HfZr3P4 (P3m1), neutral P interstitial, 32-atom cell; HSE06; near-Fermi-level density of states (DOS, window half-width ≈ 0.4 eV) 0.348 states/eV per atom
BaIn₄Sb₂ (barium indium antimonide) (C2/m), neutral Sb self-interstitial (Sbᵢ), 28-atom cell; r2SCAN; near-Fermi-level density of states (DOS, window half-width ≈ 0.4 eV) 0.327 states/eV per atom
intermetallic HfTiAu₁₀Zn₈ (I4/mmm); PBEsol (remark: doubtful); near-Fermi-level density of states (DOS, window half-width ≈ 0.4 eV) 0.387 states/eV per atom; enthalpy of mixing ΔH_mix from the P4/mmm end members HfAu₅Zn₄ and TiAu₅Zn₄ -0.841 meV per atom
intermetallic Mg₄AuZn₃ (R-3m), Pt dopant on an Au site (Pt(Au)), 1 in 4; vdW-DF2; near-Fermi-level density of states (DOS, window half-width ≈ 0.4 eV) 0.334 states/eV per atom
intermetallic RhCoCuAl₃ (C2), Ni dopant on a Rh site (Ni(Rh)), 1 in 4; r2SCAN; near-Fermi-level density of states (DOS, window half-width ≈ 0.4 eV) 0.429 states/eV per atom
intermetallic Ag₃Cu₂ (R-3m), Pb dopant on an Ag site (Pb(Ag)) (next to 12 Ag), 1 in 21; r2SCAN+rVV10+SOC; near-Fermi-level density of states (DOS, window half-width ≈ 0.4 eV) 0.280 states/eV per atom
Hf8W4Al11Sn (C2/m); optB88-vdW; near-Fermi-level density of states (DOS, window half-width ≈ 0.4 eV) 0.628 states/eV per atom
intermetallic Ti₆RuCu₅ (Cm), neutral H at an interstitial site (Hᵢ), 36-atom cell; PBEsol; near-Fermi-level density of states (DOS, window half-width ≈ 0.4 eV) 0.741 states/eV per atom
intermetallic Hf₂PtAl₂ (P4/mbm); HSE06; near-Fermi-level density of states (DOS, window half-width ≈ 0.4 eV) 0.253 states/eV per atom
intermetallic Co₂In₃ (P-3m1), neutral vacancy on the In sublattice (V(In)) (11-fold site), 30-atom cell; r2SCAN (remark: doubtful: the cells may differ in a second way, such as a distortion that only some of them made, so their differences needn't come from the stated change); near-Fermi-level density of states (DOS, window half-width ≈ 0.4 eV) 0.578 states/eV per atom; degree of spin polarisation around EF -49.99 %; total spin moment per cell 16.37 μ_B; largest local spin magnetic moment μ_spin 1.885 μ_B
ζ′-Au₅Sn, Mn dopant on an Au site (Mn(Au)) (next to 9 Au and 3 Sn), 1 in 20; HSE12 (remark: doubtful); near-Fermi-level density of states (DOS, window half-width ≈ 0.4 eV) 0.192 states/eV per atom; total spin moment per cell 5.001 μ_B
Ni3Cu2Ga (Cmmm), neutral Ni vacancy (next to 6 Cu, 2 Ga and 4 Ni), 36-atom cell; PBEsol; near-Fermi-level density of states (DOS, window half-width ≈ 0.4 eV) 0.716 states/eV per atom
B2 PdCu (Pm-3m), Ru substituting for Cu, 1 in 16; PBEsol; near-Fermi-level density of states (DOS, window half-width ≈ 0.4 eV) 0.828 states/eV per atom; degree of spin polarisation around EF -3.52 %; total spin moment per cell 3.05 μ_B; largest local spin magnetic moment μ_spin 1.667 μ_B
intermetallic WMoRuNi (Pmmm), neutral Ni antisite on the W site (Ni(W)), 32-atom cell; r2SCAN; near-Fermi-level density of states (DOS, window half-width ≈ 0.4 eV) 0.677 states/eV per atom
InAuNiSn (P3m1); PBEsol; near-Fermi-level density of states (DOS, window half-width ≈ 0.4 eV) 0.453 states/eV per atom
intermetallic V₇Rh (Im-3m); r2SCAN+rVV10+SOC; near-Fermi-level density of states (DOS, window half-width ≈ 0.4 eV) 1.187 states/eV per atom
GdCu₂O₄ (gadolinium copper oxide) (I4₁/a), Br dopant on an O site (Br(O)), 1 in 16; HSE06; near-Fermi-level density of states (DOS, window half-width ≈ 0.4 eV) 0.025 states/eV per atom; degree of spin polarisation around EF 99.16 %; total spin moment per cell 33 μ_B; largest local spin magnetic moment μ_spin 6.946 μ_B
molybdenum mononitride (MoN) (Pm-3m), neutral C at an interstitial site (Cᵢ), 24-atom cell; r2SCAN-L; near-Fermi-level density of states (DOS, window half-width ≈ 0.4 eV) 0.350 states/eV per atom
intermetallic Mg₃ScNi₄ (P4/mmm), neutral vacancy on the Mg sublattice (V(Mg)) (next to 5 Mg, 8 Ni and 1 Sc), 32-atom cell; PBEsol (remark: doubtful: the average over energy may be far from the value at the Fermi level itself, and can even change the other way); near-Fermi-level density of states (DOS, window half-width ≈ 0.4 eV) 0.552 states/eV per atom
Sr₅Ge₂Sb (Fmmm), neutral Sb antisite on the Ge site (Sb(Ge)), 32-atom cell; PBEsol; near-Fermi-level density of states (DOS, window half-width ≈ 0.4 eV) 0.384 states/eV per atom
intermetallic Rh₃CoAl₄ (P4/mmm); PBEsol; near-Fermi-level density of states (DOS, window half-width ≈ 0.4 eV) 0.328 states/eV per atom; degree of spin polarisation around EF 6.68 %; largest local spin magnetic moment μ_spin 0.326 μ_B
ScAgZnAl (F-43m), Ga substituting for Al, 1 in 8; HSE06; near-Fermi-level density of states (DOS, window half-width ≈ 0.4 eV) 0.262 states/eV per atom
Ba₂NbMoO₆ (barium niobium molybdenum oxide) (Fm-3m), Sc dopant on a Mo site (Sc(Mo)), 1 in 4; r2SCAN+rVV10; near-Fermi-level density of states (DOS, window half-width ≈ 0.4 eV) 0.101 states/eV per atom; degree of spin polarisation around EF 34.76 %; total spin moment per cell 8.735 μ_B; largest local spin magnetic moment μ_spin 1.678 μ_B
UMoB4 (Cmmm), Ta substituting for U, 1 in 4; TM; near-Fermi-level density of states (DOS, window half-width ≈ 0.4 eV) 0.625 states/eV per atom; degree of spin polarisation around EF 10.54 %; largest local spin magnetic moment μ_spin 0.610 μ_B
Y₃Sn₂Ge₂ (yttrium tin germanide) (Cmcm); r2SCAN; near-Fermi-level density of states (DOS, window half-width ≈ 0.4 eV) 0.341 states/eV per atom; enthalpy of mixing ΔH_mix from the Cmcm end members Y₃Ge₄ and Y₃Sn₄ -1.943 meV per atom
hexagonal Sb₂Te (P-3m1); HSEsol; near-Fermi-level density of states (DOS, window half-width ≈ 0.4 eV) 0.106 states/eV per atom
Zr₅CSb₃ (P6₃/mcm); rMS-RPBEl; near-Fermi-level density of states (DOS, window half-width ≈ 0.4 eV) 0.536 states/eV per atom
Ni₃AuO (nickel gold oxide) (Pm-3m), neutral Ni antisite on the Au site (Ni(Au)), 35-atom cell; PBEsol; near-Fermi-level density of states (DOS, window half-width ≈ 0.4 eV) 1.364 states/eV per atom; degree of spin polarisation around EF -22.82 %; total spin moment per cell 3.77 μ_B; largest local spin magnetic moment μ_spin 0.739 μ_B
intermetallic V₂Au (Fmmm); r2SCAN; near-Fermi-level density of states (DOS, window half-width ≈ 0.4 eV) 0.813 states/eV per atom; Voigt–Reuss–Hill shear modulus 61.94 GPa; Hill-averaged Young's modulus 168.2 GPa; Poisson's ratio νH in the Hill approximation 0.357; longitudinal wave speed cL in a polycrystal 4.965 km/s; transverse wave speed cT in a polycrystalline solid 2.338 km/s
Pt (P63/mmc), (10-11) surface, 8.6 Å film; r2SCAN; near-Fermi-level density of states (DOS, window half-width ≈ 0.4 eV) 1.254 states/eV per atom
ZrTi3Zn8 (P3m1); r2SCAN+D3(BJ); near-Fermi-level density of states (DOS, window half-width ≈ 0.4 eV) 0.433 states/eV per atom; degree of spin polarisation around EF -7.62 %; largest local spin magnetic moment μ_spin 1.410 μ_B
intermetallic Co₃Ni (P-6m2), Fe dopant on a Co site (Fe(Co)) (next to 9 Co and 3 Ni), 16.7% Fe; r2SCAN; near-Fermi-level density of states (DOS, window half-width ≈ 0.4 eV) 0.748 states/eV per atom; degree of spin polarisation around EF -65.78 %; total spin moment per cell 12.61 μ_B; largest local spin magnetic moment μ_spin 2.700 μ_B